Calculated properties

- La2IrAuGa (P21/m): r2SCAN incompressibility 66 GPa